## amorphous InGaZnO4 with 6.9 OH groups/nm², W atom (in F4W; bonded to 4 F, and to 2 O of the surface) of the adsorbed product of the step O-H* + O-WF5* → (O)2WF4* + HF (earlier: WF6 binds at O-H and loses F as HF), coverage = 0.86/nm2
HSE06 ΔSCF on r2SCAN+rVV10 geometries results
remark: not checked against measurements; one small patch, and a learned potential made the glass; the surface is metastable, as it has a lower form; the product may have lower forms; less sure, as electrons probably drifted into a level that the hole pulls down; less sure for a transition metal in a compound
W 4f7/2 binding energy shift relative to W bonded to 6 F in gas-phase WF6: -4.17 eV